First-principles data

Task: estimate the r2SCAN result for Y<sub>5</sub>Ru<sub>4</sub>In [P4/mmm, No. 123].
Answer: colour CIELAB (L*) 73, colour CIELAB (a*) 6, colour CIELAB (b*) 5 and colour CIELAB (C*) 8